Computed values

DFT-HSE06 predicts that Ba4Rh2AgAuN2 [I4/mmm, no. 139] has a density of states N(E) averaged over approximately EF ± 0.4 eV of 0.343 states/eV per atom, a GH of 29.38 GPa, a Hill Young's modulus EH of 75.88 GPa, a largest normal-mode wavenumber at the simulation cell's Brillouin-zone center of 747.3 cm^-1, a mixing enthalpy with respect to P4/mmm Ba2RhAgN and P4/mmm Ba2RhAuN of -0.121 meV/atom and a Hill-averaged Poisson ratio of 0.291. DFT-HSE06 predicts that a neutral Fe-on-Al antisite in Fe2PdAl2B2 [Cmmm] (35-atom cell, from the pure elements) (remark: doubtful: it includes the strain energy of another functional's geometry) has a defect formation energy of 0.5 eV. DFT-r2SCAN predicts that the (1 0 0) surface plane of Ga2AlP2Sb [Imm2, no. 44] (8.0 Å thick) has a surface formation energy of 0.7 J/m². r²SCAN-L gives Cd incorporated on the Ag sublattice (Cd_Ag) (next to 5 Ag and 5 Sc) in Sc2AuAg3 [P4mm, no. 99] (site fraction 1/12) a density of states N(E) averaged over approximately EF ± 0.4 eV of 0.389 states/eV per atom. DFT-HSE06 predicts that a slab model of the (100) surface of ZrMo4 (film thickness ~7 Å, {210}-oriented with respect to the parent cubic axes, Cr in place of the outermost Mo) has a calculated band gap of 0.0 eV. MS-B86bl predicts that Cd4TeSe2S [Pm, no. 6] has a calculated band gap of 0.7 eV. revTPSS gives a neutral vacancy on the Ta sublattice (V_Ta) (site 3 of 3) in Ta6NbWC8 [Immm, no. 71] (32-atom simulation cell) a density of states N(E) averaged over approximately EF ± 0.4 eV of 0.321 states/eV per atom. DFT-PBEsol gives the (10-10) surface plane of UPtSn [P-62m, no. 189] (12.6 Å thick) a mean nearest-neighbor separation of 2.794 angstrom, a slab thickness between the outermost nuclei of 10.93 angstrom and a shortest interatomic distance of 2.732 angstrom. DFT-r2SCAN gives a neutral vacancy on the La sublattice (V_La) in LaPtSi2 [Cmcm, no. 63] (32-atom simulation cell) a density of states N(E) averaged over approximately EF ± 0.4 eV of 0.386 states/eV per atom. MACE-MPA-0 (machine-learned potential) predicts that WRu2Si [P4/mmm, no. 123] has a formation energy per atom of -0.4 eV per atom. PET-MAD-S 1.6+D3(BJ) (machine-learned potential) gives Fr3KBr3Cl [Amm2, no. 38] (remark: doubtful: it relaxed to a cell whose proportions differ from the given one's by over 8%) a GH of 3.64 GPa, a Hill Young's modulus EH of 9.89 GPa, a largest normal-mode wavenumber at the simulation cell's Brillouin-zone center of 109.4 cm^-1, a mixing enthalpy with respect to Cmmm Fr3KBr4 and Cmmm Fr3KCl4 of 2.502 meV/atom, a Hill-averaged Poisson ratio of 0.359 and a longitudinal wave speed cL in a polycrystal of 1.913 km/s. DFT-PBEsol predicts that the (1 1 0) surface plane of Ag2Cu3F8 [C2/m, no. 12] (15.3 Å thick) has a surface formation energy of 0.2 J/m². DFT-HSE06 predicts that a neutral Ti-on-Ca antisite in Ca6TiO8 [Fm-3m] (30-atom cell) (remark: doubtful: the cells may be in different spin or electronic states, so their differences needn't come from the stated change) has a calculated max. energy gap near EF of 1.613 eV. PET-OMat-S (machine-learned potential) gives cobalt digermanide [Fm-3m, no. 225] a GH of 44.78 GPa, a Hill Young's modulus EH of 120.5 GPa, a C11 of 190.0 GPa, a C12 of 99.50 GPa, a C44 of 44.47 GPa and a Hill-averaged Poisson ratio of 0.345. r²SCAN+rVV10 gives Nb2CoRh [C2/m, no. 12] a volume per atom of 15 Å^3/atom. DFT-r2SCAN predicts that the (1 1 0) surface plane of MnPd4 [I4/m, no. 87] (8.6 Å thick) (remark: not the ground state) has a surface formation energy of 1.9 J/m². PET-OMAD-S+D3(BJ) (machine-learned potential) predicts that Al4InGaSe6 [Cm, no. 8] has a volume per atom of 24 Å^3/atom. DFT-r2SCAN gives the (0 0 1) surface plane of Au6CuAl2 [Fmmm, no. 69] (6.2 Å thick) (remark: doubtful) a density of states N(E) averaged over approximately EF ± 0.2 eV of 0.330 states/eV per atom. DFT-r2SCAN gives Sb incorporated on the Te sublattice (Sb_Te) in Cs3RbTe2 [P-4m2, no. 115] (site fraction 1/8) a cell parameter a of 6.278 angstrom, a c lattice constant of 8.917 angstrom, an average distance from the dopant site to its 8 nearest neighbors of 3.892 angstrom and a relative change in mean atomic volume of 0.756 %. MS1 gives Ge10SiC [Cm, no. 8] a density of states N(E) averaged over approximately EF ± 0.4 eV of 0.076 states/eV per atom. PET-OMAD-S (machine-learned potential) gives Ta incorporated on the Ca sublattice (Ta_Ca) in cubic Laves phase CaRh2 (site fraction 1/8) a substitution energy of 0.5 eV. DFT-PBEsol gives the (1 0 1) surface plane of Ti4NbGe3 [I4/mcm, no. 140] (4.5 Å thick) a surface formation energy of 2.0 J/m². DFT (LDA) gives Ru2Ir3Zn [P4/mmm] a density of states N(E) averaged over approximately EF ± 0.2 eV of 0.734 states/eV per atom. DFT-PBEsol gives the (100) surface of Ta8W [I4/mmm] (9.8 Å film) a surface formation energy of 2.8 J/m².